Computed values

Formula	Symmetry	Functional	avg. interlayer spacing [Å]
Bi1 Br6 Sb1	C2	PBE+D3(BJ)	6.423
ordered W₀.₅Mo₀.₅STe	Pm	PBE+D3(BJ)	6.484
ordered WSe₀.₂₅Te₁.₇₅	Pm	PBE+D3(BJ)	13.46
Se4 Sn1 Ta1	P2/m	rev-vdW-DF2	5.999
SnGeBi4Se8	Cm	PBE+D3(BJ)	13.03
monoclinic InSe	-	PBE+D3(BJ)	4.210
ordered In₀.₇₅Ga₀.₂₅Se	Pm	PBE+D3(BJ)	8.218
Nb1 S4 Sn1	P2/m	PBE+D3(BJ)	5.602